Simulation summary

r2SCAN+rVV10 run on a-HfO2, reaction Hf-O + HCl → Hf-Cl + H-O of one molecule with one Hf-O bond, at one 2.21 Å bond picked for a low transition state, with the attacked Hf bonded to 7 O, and the leaving O to 3 Hf at angles of 93° and 122° to the bond (remark: a learned potential made the glass; other bonds change too; the molecule falls apart with no barrier; the attacked bond doesn't fully break; includes a lasting rearrangement of the glass) finished: zero-point correction to the reaction energy (from the free gas and the empty glass) = 0.14 eV